DFT results

## OH adsorbed on the Rh(211) surface with 1.7 preadsorbed acetylacetonate ligands per nm², 1.78 nm² cell, acac: acetylacetonate
optB88-vdW//rev-vdW-DF2 results
remark: the same calculation in rev-vdW-DF2 missed its lab check on clean surfaces
ΔEf [H₂O(g)/H₂(g) reference]: -0.60 eV

## Si vacancy near the SiO₂/SiC (4H) interface on the polar faces, structure model 3, 0.6 Å into the 4H-SiC from interface 1, the Si face, (0001), of 4H-SiC against SiO2, at a site bonded to 3 C + 1 O, Fermi level at the VBM of 4H-SiC, against Si
HISS results
remark: one site in one model; includes a wider rearrangement of the stack; not checked against measurements
defect formation energy in charge state -2: 12.81 eV
defect formation energy in charge state -3: 16.23 eV
defect formation energy in charge state -4: 20.34 eV

## near-interface Hf_Si in the HfO₂/Si(001) system, 2.7 Å into the Si from interface 2, the lower (001) face of Si against HfO2, at a site bonded to 4 Si, Fermi level at the VBM of Si, against hcp Hf and Si
HSE06 results
remark: one site in one model; a hybrid's energy for a metal is a doubtful reference; not checked against measurements
defect formation energy in charge state -1: 3.40 eV

## Al(iPr-amd) adsorbed on Al/Cu-terminated η2-CuAl(001) (axes b < c < a), iPr-amd: N,N'-diisopropylacetamidinate
r2SCAN+rVV10//rev-vdW-DF2 results
remark: the same calculation in rev-vdW-DF2 missed its lab check
formation energy referenced to solid Al and gas-phase CH₄, NH₃ and H₂: 6.06 eV

## H interstitial in amorphous In-Mg-O (In:Mg = 5:1), averaged over sites, Fermi level at EC, chemical potential from ½H₂
r2SCAN results
remark: a learned potential made the glass; not checked against measurements
formation energy in charge state +1: -1.14 eV
formation energy of the defect with charge -1 (non-hydride configurations excluded at charge -1): 1.65 eV

## SiH₂I on the Si-precovered (14.5 atoms nm⁻²), Si-terminated tetragonal WSi₂(112) surface, 1.24 nm² surface supercell
RPBE//rev-vdW-DF2 results
remark: the same calculation in rev-vdW-DF2 missed its lab check on clean surfaces; an adsorbed state may be short-lived; the search may have missed a lower arrangement of the layer
formation energy referenced to gas-phase SiH₄, HI and H₂: -1.03 eV

## CH3CH(CH2)CH3 adsorbed on Al-terminated D023-ZrAl3(110)
optB88-vdW//rev-vdW-DF2 results
remark: the same calculation in rev-vdW-DF2 missed its lab check
ΔEf [CH₄(g)/H₂(g) reference]: 1.93 eV

## O interstitial in amorphous In-Zn-O (In:Zn = 2:1), at a site where it rests at charge 0 as a peroxide ion, with O bonded to In at 2.16 Å, In at 2.36 Å, In at 2.43 Å, In at 2.57 Å, and O bonded to In at 2.20 Å, In at 2.31 Å, Fermi level at the conduction band minimum, against ½O2
DD-PBE0 results
remark: a learned potential made the glass; not checked against measurements, and a related check on crystals missed; a single hole may be bound too weakly; one site in one model; a lower form of another sort isn't counted
formation energy in charge state -1: 0.51 eV